Calculated properties

CuBa2TeO6 [C2/m] / PBEsol, harmonic, on the crystal relaxed again in that / highest zone-centre mode frequency (LO/TO splitting included): 654 cm⁻¹
In2La2BaSe7 [Pbam], structure relaxed with r2SCAN+rVV10 / B3LYP / calculated lowest direct bandgap: 1.87 eV